DFT results

We ran r²SCAN+rVV10 on a-Hf25.1Sr12.4O62.5 (remark: a learned potential made the glass; this method failed its lab check; its conductivities tend to be low) and found that its thermal conductivity at 300 K from Allen-Feldman theory is 0.709 W/(m K) and its thermal diffusivity D at T = 300 K is 0.308 mm²/s. We ran HSE06 on a chlorine interstitial in a-Al2O3 (site-averaged) (remark: this method failed its lab check; a learned potential made the glass) and found that its effective correlation energy U for charge state 0 is -0.65 eV.